Simulation summary

With r2SCAN, we obtain for AgLi2Sb in #63 (biaxially strained by +1.6% in the (001) plane) an E_strained − E_unstrained of 1.875 meV/atom and an average in-plane stress (tensile positive) of 0.878 GPa. With LAK, we obtain for an ultrathin sheet of MoHfTe4 (biaxial strain ε_∥ = -0.8%) a calculated VBM–CBM gap of 0.00 eV. Calculations on HfCd2SiN4 in #7 with SevenNet-0 (machine-learned potential) yield a formation energy from the elements of -0.65 eV per atom. With HSE06@PBE, we obtain for ordered Sn0.25Ge0.75O2 in #3 (uniaxial strain ∥ [001]: +2%, transverse dimensions constant) a calculated lowest direct bandgap of 3.033 eV. Calculations on InAl2Sb3 in P3m1 (at 4.5 GPa) with PBEsol yield a m_e* of 0.32 m0. Calculations on ordered Ba0.5Ca0.5RuO3 in #121 (using the SrCaRu2O6 cell parameters) with HSE06 yield a net magnetization of 0.40 μB/atom. Calculations on AlVGe2 in R3m with PET-MAD-S 1.6 (machine-learned potential) (remark: without LO-TO splitting) yield an ω_max(Γ) of 323 cm^-1. Calculations on NaBS2 in #14 with PBE+D3 yield a harmonic mean of the directional hole effective masses of 0.756 m0. Calculations on Sn2Si4C5Ge in #156 (biaxially strained by +2% in the (0001) plane) with rev-vdW-DF2 yield an average volume per atom of 14.5 Å3/atom. With GLLB-SC, we obtain for SnSiO4 in P21/c (+2.4% biaxial strain in the (001) plane, other dimensions held) a harmonic mean of the directional hole effective masses of 1.780 m0. Calculations on Ge5Si2C in #156 (uniaxial strain ∥ [11-20]: +3%, transverse dimensions constant) with GFN1-xTB (tight binding) yield a N(E) within ~0.2 eV of E_F of 0.127 states/eV per atom, an E_strained − E_unstrained of 6.754 meV/atom and a uniaxial tensile stress (negative in compression) of 2.951 GPa. Calculations on LiHF2 in #166 with PBEsol yield a softest optical mode frequency at q = 0 (negative if unstable) of 158.9 cm^-1 and an orientationally averaged electronic relative permittivity ε_r,∞ of 1.941. Calculations on HfSnSSe3 in P3m1 (+2% biaxial strain in the (0001) plane) with PBE+D3(BJ) yield an average volume per atom of 24.8 Å3/atom. With LDA, we obtain for NiHgSn4 in P4/mmm (at 6 GPa) a N(E) within ~0.2 eV of E_F of 0.543 states/eV per atom. Calculations on CsCl-type AuY (using the YZn cell parameters) with PBE yield a bulk modulus of 93 GPa. Calculations on anatase HfO2 in #141 ((001)-plane biaxial strain: +1%, cell clamped out of plane) with GW (G0W0 from PBEsol) yield a calculated VBM–CBM gap of 6.35 eV. In experiments on unstrained HfO2 (phase not stated), the band gap is 6.0 eV.